Simulation summary

At the HSE06 hybrid DFT level, Sc_Hf–Sc_Hf in m-hafnium dioxide (charge -1, spin 1/2, about C1 symmetry, nucleus: Sc with 7 O at 2.06 to 2.26 Å, part of the defect, 2.14 Å from the atom with the most spin) (remark: not checked against measurements; this charge is never the stable one) shows a ⁴⁵Sc quadrupolar coupling constant C_Q of -3.70 MHz and a η of 0.74.